When an O atom (bonded to 3 Ga; 3.79 Å from the defect) at an O vacancy holding one H (charge +1; as H on metal; the missing O was bonded to 3 Ga; nearest metals Ga at 1.6 Å, Ga at 2.8 Å, Ga at 3.0 Å, Ga at 3.1 Å and Ga at 3.3 Å) in amorphous Ga2O3 is calculated with LAK on r²SCAN geometries (remark: such values missed their lab check; a learned potential made the glass), the quadrupole coupling C_Q of ¹⁷O is 3.53 MHz.

We ran HSE06 on r²SCAN geometries on an O atom (bonded to 2 In and 2 Zn; 3.46 Å from the defect) at interstitial H (charge +1; as a hydroxyl; nearest metals Zn at 2.3 Å, Zn at 2.4 Å, Zn at 2.6 Å, Zn at 2.6 Å and Zn at 2.6 Å) in amorphous In-Zn oxide (In:Zn = 1:2) (remark: such values missed their lab check; a learned potential made the glass; the sign means little, as η is near 1) and found that its quadrupole coupling C_Q of ¹⁷O is -2.26 MHz.

We ran LAK on r²SCAN geometries on an O atom (bonded to 1 In, 1 Ga and 1 Zn; 2.75 Å from the defect) at interstitial H (charge -1; as a hydroxyl; nearest metals Zn at 2.5 Å, Zn at 2.6 Å, Ga at 2.7 Å, In at 2.7 Å and In at 2.8 Å) in amorphous In-Ga-Zn oxide (In:Ga:Zn = 5:1:6) (remark: such values missed their lab check; a learned potential made the glass; it may ionize in a larger cell; metals trap two of the electrons, and in HSE06 such forms are almost never as stable as charge +1; includes a lasting rearrangement of the glass) and found that its quadrupole coupling C_Q of ¹⁷O is 3.33 MHz.

When an O atom (bonded to 4 In; 3.91 Å from the defect) at an O vacancy holding one H (charge +1; as H on metal; the missing O was bonded to 3 In and 1 Ga; nearest metals In at 2.1 Å, Ga at 2.2 Å, In at 2.2 Å, In at 2.5 Å and In at 3.4 Å) in amorphous In-Ga oxide (In:Ga = 3:1) is calculated with LAK on r²SCAN geometries (remark: such values missed their lab check; a learned potential made the glass), the quadrupole coupling C_Q of ¹⁷O is -1.22 MHz.